DFT results

We ran PBEsol on MnHfCl6 (R-3) (remark: doubtful: two programs disagree under PBEsol) and found that its maximum site-projected spin moment is 4.403 μ_B.
When Fe<sub>2</sub>Ga<sub>2</sub>S<sub>5</sub> (P-3m1) (under uniaxial strain of -1.2% in the [11-20] direction) is calculated with HSE06 (remark: not the ground state), the maximum site-projected spin moment is 3.626 μ_B.
When CaRuO<sub>4</sub> (I4<sub>1</sub>/a) is calculated with AM05, the maximum site-projected spin moment is 0.675 μ_B.
We ran r²SCAN+rVV10 on VInSbF<sub>6</sub> (P3) (+2% (0001) biaxial strain, out-of-plane dimension fixed) and found that its maximum site-projected spin moment is 2.361 μ_B, its ΔE vs. the undeformed cell is 4.350 meV atom⁻¹ and its average of the two in-plane principal stresses (tension taken as positive) is 2.062 GPa.